First-principles data

r²SCAN+rVV10 run on GeSe2 glass, reaction Se-Se + CH3OH → Se-OCH3 + H-Se of one molecule with one Se-Se bond, at one 2.35 Å bond picked as typical, with the attacked Se bonded to 1 Se and 1 Ge, and the leaving Se to 1 Se and 1 Ge at an angle of 100° to the bond, at the transition state (remark: a learned potential made the glass; the highest of 2 saddles) finished: Bader charge of the attacked Se = 0.19 e, Bader charge of the leaving Se = 0.05 e, Bader charge of the molecule's O = -1.04 e, Bader charge of the transferred H = 0.10 e